Simulation summary

In4 N5 Y1 [R3m, #160] was studied in r2SCAN, where its heat of formation equals -0.43 eV atom⁻¹.
InGa3O6 [C2/c] was studied in r2SCAN, where its net magnetization equals 0.00 Bohr magnetons per atom.
Cu2 Li2 O3 [C2/c, #15] was studied in r2SCAN, where its net magnetization equals 0.00 Bohr magnetons per atom.
K3Fe2Co4As6 [C2/m] was studied in r2SCAN, where its incompressibility equals 37 GPa.
Ni1 Pd8 Sr3(10-12) surface [P-6m2, #187] was studied in PBEsol, where its surface energy σ equals 1.35 J/m2.
F8 Hf1 Sn1 [Cmmm, #65] was studied in r2SCAN, where its net magnetization equals 0.00 Bohr magnetons per atom.
B2 Co1 Fe4 Si1 [I4/mcm, #140] (double counting: fixed, bands: r2scan, kelvin: 600) was studied in r2SCAN+DMFT at 600 K with a fixed double counting, paramagnetic, where its E_g (DMFT, paramagnetic) equals 0.0 eV, its maximum single-axis long-lived local moment of the paramagnetic phase from DMFT equals 0.75 μ_B and its largest instantaneous local magnetic moment along one axis from DMFT equals 1.86 μ_B.
Within r2SCAN, Fe8 Nb2 Sc3 Zn2 [I-4, #82] is found to have a heat of formation of -0.08 eV atom⁻¹.
B1 Mo1 O3 [R-3c, #167] (double counting: following, bands: r2scan, kelvin: 600) was studied in r2SCAN+DMFT at 600 K, paramagnetic, where its PM-phase electronic gap within DMFT equals 2.3 eV, its maximum single-axis long-lived local moment of the paramagnetic phase from DMFT equals 2.85 μ_B and its largest instantaneous local magnetic moment along one axis from DMFT equals 3.00 μ_B.
Within r2SCAN, thallium orthosilicate [I-4, #82] is found to have an average volume per atom of 22.2 Å^3/atom.
Within r2SCAN, Nb3 S6 Ti1 [P6322, #182] is found to have a rigidity modulus of 71 GPa and a Young's modulus of 170 GPa.
Au2 Ir1 O5 Pt2 [Pm, #6] was studied in r2SCAN (remark: the magnetic order is undecided), where its site magnetic moment (max.) equals 0.23 μ_B, its magnetization equals 0.01 T, its unsigned degree of spin polarisation at E_F equals 0.00 % and its energy by which FM order is favored over the best competing order equals -3 meV per magnetic atom.